Calculated properties

| Compound | Space group | Case | Method | Remark | Result |
|---|---|---|---|---|---|
| ordered Al0.4Sc0.6N | C2/m | - | HSE06 hybrid DFT | - | calculated density 4.237 g/cm^3; mean nearest-neighbour distance 2.094 angstrom; cell parameter a 10.15 angstrom; b 3.069 angstrom; lattice constant c 7.495 angstrom; conventional unit cell angle β 119.7 ° |
| KAl2NbO6 | R3 | - | OFR2 | - | effective mass of electrons 2.03 mₑ |
| Ni2CuSi | I4/mmm | - | DFT (PBEsol) | - | elastic constant C13 202.4 GPa; elastic constant C33 258.2 GPa; elastic constant C44 115.1 GPa; Poisson's ratio (Hill) 0.358; longitudinal wave speed cL in a polycrystal 6.182 km s⁻¹; isotropic aggregate VS 2.907 km s⁻¹ |
| cubic K2LiAlH6 | - | - | rev-vdW-DF2 | - | calculated Eg 2.61 eV |
| SrRu2O6 | P-31m | - | PBEsol+DMFT | - | max. long-lived d moment (PM state) 0.793 μ_B; maximum equal-time d-shell moment 1.859 μ_B; quasiparticle mass enhancement 1.934 |
| TiSn2S6 | P-31m | - | rVV10 | - | K0 37 GPa |
| Ag2CdSe4 | I4_1/a | - | r2SCAN meta-GGA | - | V/N 23.1 Å3/atom |
| La3SbBiAs | C2/c | under 1 GPa | DFT-LDA | - | V/N 31.3 Å3/atom |
| NiLi7 | Fm-3m | - | SevenNet-l3i5 (machine-learned potential) | - | formation energy 0.06 eV atom⁻¹ |
| CaAu2GeS4 | I222 | - | HSE06 hybrid DFT | - | formation energy -0.74 eV atom⁻¹ |
| B3 BeS | - | -1.5% equibiaxial strain in (110) | EV93 | - | calculated minimum direct energy gap 5.604 eV |
| Y2SiMoO8 | I-4 | -1.2% equibiaxial strain in (001) | DFT (PBEsol) | - | strain energy per atom 3.508 meV per atom; average in-plane stress (tensile positive) -4.142 GPa |
| Ba2ScAuO4 | P4/mmm | - | HSE06 hybrid DFT | - | calculated minimum direct energy gap 3.140 eV |
| MgRh2Al | P4/mmm | - | DFT-LDA | - | V/N 13.4 Å3/atom |
| Cs2AuCl | R3m | - | r2SCAN meta-GGA | without LO-TO splitting | maximum zone-center phonon frequency (no LO-TO splitting) 115 cm^-1 |
| TaTi4C5 | I4/m | - | DFT (PBEsol) | - | density of states N(E) averaged over approximately EF ± 0.2 eV 0.225 states/eV per atom; Voigt–Reuss–Hill shear modulus 209.9 GPa; E_Hill 505.3 GPa; elastic constant C11 582.5 GPa; elastic constant C12 142.0 GPa; elastic constant C13 127.0 GPa |
| PtNi5 | P-6m2 | - | DFT-LDA | - | V/N 11.2 Å3/atom |
| MoNi3 | Pm-3n | - | r2SCAN meta-GGA | - | E − E(I4/mmm) 29.17 meV per atom |
| V2Ru2Pt3Au | Fmmm | - | r2SCAN meta-GGA | doubtful | calculated density 15.48 g/cm^3; mean nearest-neighbour distance 2.704 angstrom; cell parameter a 7.612 angstrom; b 7.683 angstrom; lattice constant c 7.967 angstrom; average distance between Pt and its 12 nearest neighbours 2.742 angstrom |
| La2Ni | I4/mcm | - | HSEsol | - | V/N 26.0 Å3/atom |
| LaCoNiP2 | I-4m2 | +2% biaxial strain in the (001) plane | DFT (PBEsol) | - | V/N 15.4 Å3/atom |
| Sn3Ge8Pb | P3m1 | -1.5% biaxial strain in the (11-20) plane | GFN1-xTB (tight binding) | - | frequency of the lowest Γ-point optical mode (negative values denote imaginary frequencies) 21.50 cm^-1 |
| hexagonal WSi2 | P6_222 | under uniaxial strain of +1% in the [1-100] direction | r2SCAN meta-GGA | - | avg. transverse strain εT -0.193 % |
| BiAs2PS6 | Pm | - | MS1 | doubtful: it includes the strain energy of another functional's geometry | energy of mixing ΔE_mix (reference states: BiAs3S6 and BiP3S6, both in space group P21/m) -4.143 meV per atom |
| ordered Mg0.5Zn0.25Cd0.25S | I-4 | - | r2SCAN meta-GGA | - | formation energy -1.28 eV atom⁻¹ |
| Mg2Pb4Se5Te | P3m1 | - | HSE06 hybrid DFT | - | effective mass of electrons 0.47 mₑ |
| ordered LiCl0.5I0.5 | I-42d | (001) plane strained biaxially by +3%, remaining dimensions unchanged | DFT (PBEsol) | - | static dielectric constant 5.5 |
| Cd2LaS3 | P-3m1 | - | HSE06 hybrid DFT | - | frequency of the lowest Γ-point optical mode (negative values denote imaginary frequencies) 54.32 cm^-1 |
| PtRhB2 | I-4m2 | at 4.5 GPa | HSE06 hybrid DFT | - | V/N 13.0 Å3/atom |
| ordered ScTe0.5Se0.5 | P-6m2 | - | SCAN | - | V/N 23.0 Å3/atom |
| ordered Mg0.2Zn0.8Se0.4Te0.6 | I-4m2 | - | HSE06 hybrid DFT | - | V/N 27.3 Å3/atom |
| Be2CdZn2S5 | R3m | under 12 GPa | DFT (PBEsol) | - | calculated Eg 1.91 eV |